At the PBEsol level, Mg4ZnS4Te in Imm2 shows a volume of 23.7 Å³/atom.